{"compound": "VH₂", "space_group": "I4/mmm, tetragonal", "method": "r2SCAN", "3d orbital population per V atom (occupied states)": 4.0, "vanadium 3d band centre (filled states only, Fermi level at zero) [eV]": -2.42, "1s orbital population per H atom (occupied states)": 1.2, "hydrogen 1s band centre (filled states only, Fermi level at zero) [eV]": -6.78}
{"compound": "Sr₄PdTi₃O₁₂", "space_group": "P1̄, triclinic", "method": "r2SCAN", "4d orbital population per Pd atom (occupied states)": 7.8, "palladium 4d band centre (filled states only, valence band top at zero) [eV]": -4.01, "3d orbital population per Ti atom (occupied states)": 2.0, "titanium 3d band centre (filled states only, valence band top at zero) [eV]": -3.29, "2p orbital population per O atom (occupied states)": 5.0, "oxygen 2p band centre (filled states only, valence band top at zero) [eV]": -2.27}